| formula | case | theory | remark | segregation energy from substitutional solution in bulk copper (negative when the solute is bound) [eV] |
|---|---|---|---|---|
| argon at a Σ = 17 (410)[001] symmetrical tilt boundary in an fcc copper bicrystal | substituting for Cu 1.5 Å from the boundary plane, one solute atom per 0.79 nm² | r2SCAN | this method missed its lab check; the solute relaxes over 1 Å off that site | -1.64 |
| tin segregated at the Cu(001)∥TiN(001) coincidence interface | substituting on the most compressed Cu site, one solute atom per 0.83 nm², matched at 13:9 surface cells, rotated by 33.7°, TiN strained by 1.5% and 1.5% | r2SCAN | not checked against measurements; an idealized interface, with no sites tried inside the TiN | -0.33 |